Calculated properties

Compound & Symmetry & System & Functional & Calculated band gap bowing parameter [eV] \\
\hline
SnS1−xTex (x = 0.25) & Pnma & random alloy & HSE06 hybrid DFT & -0.14 \\
SnSe1−xTex (x = 0.625) & Pnma & random alloy & HSE06 hybrid DFT & 0.05 \\
ZnSn0.375Si0.625P2 & I-42d & random alloy & HSE06 hybrid DFT & 0.13 \\
CuAlxB1−xSe2 (x = 0.75) & I-42d & random alloy & HSE06 hybrid DFT & 0.84 \\
ZnGexSi1−xAs2 (x = 0.5) & I-42d & random alloy & HSE06 hybrid DFT & 0.24 \\
CdSn0.1Si0.9P2 & I-42d & random alloy & HSE06 hybrid DFT & 0.39 \\
CdGexSi1−xP2 (x = 0.875) & I-42d & random alloy & HSE06 hybrid DFT & 0.26 \\
CuGa0.125B0.875Se2 & I-42d & random alloy & HSE06 hybrid DFT & 0.15 \\